Simulation summary

compound  symmetry  case  theory  result
hexagonal AuCoO2  P63/mmc  Pb at the Co position, 25% Pb  LDA (VWN)  calculated E_gap (HOMO-LUMO) 0.000 eV
Hf3ZrC2Te2  P3m1  neutral Zr vacancy, 32-atom cell  PBEsol  D(E) averaged from about 0.4 eV below to about 0.4 eV above E_F 0.278 states/eV per atom